Computed values

Formula	Symmetry	Method	Magnetization M [μB/atom]
K5CuO2(O2)	P2_12_12_1, No. 19	r2SCAN+U	0.0